DFT results

Task: estimate the r2SCAN+rVV10 result for B3 calcium telluride (at 1.5 gigapascals).
Answer: enthalpy relative to the NiAs type structure 389.8 meV/atom